Computed values

wurtzite-structure ZnO containing 25 at.% sodium and 25 at.% indium relative to total cations, fully relaxed, single Zn24Na12In12O48 SQS; r²SCAN+rVV10; average Bader charge of Zn 1.27 e; average Bader charge of Na 0.86 e; average Bader charge of In 1.85 e; average Bader charge of O -1.31 e